Simulation summary

Compound & System & Method & Remark & Result \\
\hline
bare (111)-oriented rhodium surface & C atom (in C2H6Al; bonded to 3 H and Al) of reacted AlHMe2 (split into C2H6Al (on Rh) and H (on Rh)), areal coverage of 1.01 per square nanometer & r²SCAN on r²SCAN+rVV10 geometries & other products may be lower & C Bader charge (ground state) -0.71 e; Bader charge on core-ionised C, counting the hole's positive charge -1.36 e; increase in the adsorbate's Bader electron population with the core hole (an overestimate of the charge transfer) 0.55 \\
amorphous SiO$_{2}$ surface at a coverage of 4.1 Si-CH$_{3}$ groups per nm² & C atom (in C5H10O2; bonded to 4 C) of reacted tBuCOOH (turned into C6H13O2 (with CH3 from the slab, on Si)), areal coverage of 0.69 per square nanometer & r²SCAN on r²SCAN+rVV10 geometries & one small patch, and a learned potential made the glass; other products may be lower & C Bader charge (ground state) 0.09 e; Bader charge on core-ionised C, counting the hole's positive charge -0.97 e; increase in the adsorbate's Bader electron population with the core hole (an overestimate of the charge transfer) 0.20 \\
bare Ir(111) & C atom (in C4H10NSi; bonded to 2 H, N and C; one of 2 alike) of reacted SiH3(NEt2) (split into C4H10NSi (on Ir) and 3 × H (on Ir)), coverage 0.98 per nm² & r²SCAN on r²SCAN+rVV10 geometries & other products may be lower; the hole is probably overscreened in this small cell; a charge-transfer final state, so the main line may lie higher & Bader charge on core-ionised C, counting the hole's positive charge -0.73 e; increase in the adsorbate's Bader electron population with the core hole (an overestimate of the charge transfer) 0.51 \\
adsorbate-free CoSi$_{2}$(111) cut to expose an intact Si-Co-Si sandwich layer & C atom (in C8H21N2Si; bonded to 3 H and C; one of 4 alike) of reacted SiH2(NEt2)2 (split into C8H21N2Si (on Co and Si) and H (on Co)), areal coverage of 0.91 per square nanometer & r²SCAN on r²SCAN+rVV10 geometries & other products may be lower; the hole is probably overscreened in this small cell & Bader charge on core-ionised C, counting the hole's positive charge -1.12 e; increase in the adsorbate's Bader electron population with the core hole (an overestimate of the charge transfer) 0.42 \\
clean NiAl(110) surface & C atom (bonded to 3 H and O; one of 4 alike) of intact adsorbed Ti(OMe)4, areal coverage of 1.08 per square nanometer & r²SCAN on r²SCAN+rVV10 geometries & - & C Bader charge (ground state) 0.46 e; Bader charge on core-ionised C, counting the hole's positive charge -0.61 e; increase in the adsorbate's Bader electron population with the core hole (an overestimate of the charge transfer) 0.55; range of initial-state C 1s core-level shifts among like atoms (max − min) 0.45 eV \\
clean NiSi(010) (Pnma setting, b the shortest axis) & C atom (in CH3In; bonded to 3 H and In) of reacted InMe3 (split into CH3In (on Ni and Si) and 2 × CH3 (on Si)), areal coverage of 0.89 per square nanometer & r²SCAN on r²SCAN+rVV10 geometries & the thin slab distorts; the surface is metastable, as it has a lower form; other products may be lower & C Bader charge (ground state) -0.39 e; Bader charge on core-ionised C, counting the hole's positive charge -1.16 e; increase in the adsorbate's Bader electron population with the core hole (an overestimate of the charge transfer) 0.79 \\
bare Ge(100), with buckled dimers (p(2×2)) & C atom (in C2H5; bonded to 3 H and C) of reacted ZnEt2 (split into C2H5Zn (on Ge) and C2H5 (on Ge)), coverage 0.78 per nm² & r²SCAN on r²SCAN+rVV10 geometries & other products may be lower & C Bader charge (ground state) -0.02 e; Bader charge on core-ionised C, counting the hole's positive charge -1.10 e; increase in the adsorbate's Bader electron population with the core hole (an overestimate of the charge transfer) 0.20 \\
gaseous (cyclopentadienyl)trimethoxotitanium (TiCp(OMe)3) & C atom (bonded to 3 H and O; one of 3 alike), in the isolated-molecule limit & r²SCAN on r²SCAN+rVV10 geometries & - & C Bader charge (ground state) 0.56 e; Bader charge on core-ionised C, counting the hole's positive charge -0.50 e; range of initial-state C 1s core-level shifts among like atoms (max − min) 0.18 eV \\
bare (0001)-oriented ruthenium surface & C atom (in C8H8O2Ru; bonded to 2 H and 2 C; one of 2 alike) of reacted tricarbonyl(1,3-cyclohexadiene)ruthenium (split into C8H8O2Ru (on Ru) and CO (on Ru)), areal coverage of 0.99 per square nanometer & r²SCAN on r²SCAN+rVV10 geometries & other products may be lower; a charge-transfer final state, so the main line may lie higher & Bader charge on core-ionised C, counting the hole's positive charge -1.05 e; increase in the adsorbate's Bader electron population with the core hole (an overestimate of the charge transfer) 0.73 \\
hydroxylated (001) face of monoclinic-phase HfO$_{2}$ bearing 7.6 bridging OH groups per square nanometer & C atom (in C9H24HfN3; bonded to 3 H and N; one of 3 alike) of the adsorbed product of the step O-H* + Hf(NEtMe)4 → O-Hf(NEtMe)3* + HNEtMe, areal coverage of 0.95 per square nanometer & r²SCAN on r²SCAN+rVV10 geometries & the product may have lower forms & C Bader charge (ground state) 0.39 e; Bader charge on core-ionised C, counting the hole's positive charge -0.79 e; increase in the adsorbate's Bader electron population with the core hole (an overestimate of the charge transfer) 0.15; range of initial-state C 1s core-level shifts among like atoms (max − min) 0.11 eV \\
β-Si3N4(0001) with 6.0 F and 6.0 NH per nm² & C atom (in CH3; bonded to 3 H, and to Si of the surface) of reacted AlMe2(OiPr) (split into C4H10AlFO (with F from the slab, on F) and CH3 (on Si)), coverage 0.67 per nm² & r²SCAN on r²SCAN+rVV10 geometries & other products may be lower & C Bader charge (ground state) -0.80 e; Bader charge on core-ionised C, counting the hole's positive charge -1.43 e; increase in the adsorbate's Bader electron population with the core hole (an overestimate of the charge transfer) 0.22 \\
(OH + H)/Si$_{0.5}$Ge$_{0.5}$(100) (Si–OH and Ge–H on each dimer, alternate sides of the row) & C atom (in C2H4O2; bonded to 2 O and C, and to Ge of the surface) of reacted acetic acid (inserted into a surface Ge-Si bond), areal coverage of 0.82 per square nanometer & r²SCAN on r²SCAN+rVV10 geometries & one random arrangement of the alloy; other products may be lower & C Bader charge (ground state) 0.79 e; Bader charge on core-ionised C, counting the hole's positive charge -0.08 e; increase in the adsorbate's Bader electron population with the core hole (an overestimate of the charge transfer) 0.52 \\
clean RuAl(110) surface & C atom (bonded to 2 H, N and C; C-N 1.43 Å, C-C 1.51 Å) of intact adsorbed SiH3(NEt2), areal coverage of 1.00 per square nanometer & r²SCAN on r²SCAN+rVV10 geometries & at best metastable, as a reacted form is lower & C Bader charge (ground state) 0.42 e; Bader charge on core-ionised C, counting the hole's positive charge -0.73 e; increase in the adsorbate's Bader electron population with the core hole (an overestimate of the charge transfer) 0.46 \\
gaseous hydrogen cyanide (HCN) & C atom (bonded to H and N), isolated molecule & r²SCAN on r²SCAN+rVV10 geometries & - & C Bader charge (ground state) 0.89 e; Bader charge on core-ionised C, counting the hole's positive charge -0.09 e \\
bare (110)-oriented tantalum surface & C atom (in C8H10O2Ru; bonded to 3 C and Ru; one of 2 alike) of the adsorbed product of the step Ru(dmbd)(CO)3 → Ru(dmbd)(CO)2* + CO* (dmbd = 2,3-dimethylbutadiene), areal coverage of 0.81 per square nanometer & r²SCAN on r²SCAN+rVV10 geometries & the product may have lower forms & C Bader charge (ground state) -0.08 e; range of initial-state C 1s core-level shifts among like atoms (max − min) 0.13 eV \\
bare TiN(100) & C atom (in C6H18HfN3; bonded to 3 H and N; one of 6 alike) of the adsorbed product of the step Hf(NMe2)4 → Hf(NMe2)3* + NMe2*, coverage 0.86 per nm² & r²SCAN on r²SCAN+rVV10 geometries & the program warned about the relaxation's electronic state; the product may have lower forms; the hole is probably overscreened in this small cell & Bader charge on core-ionised C, counting the hole's positive charge -0.82 e; increase in the adsorbate's Bader electron population with the core hole (an overestimate of the charge transfer) 0.66 \\